PBEsol run on ordered Sn₀.₀₆₂₅Ge₀.₇₅Si₀.₁₈₇₅ (space group P3m1, No. 156), (0001)-plane biaxial strain: +3% finished: volume per atom = 24.0 Å³ per atom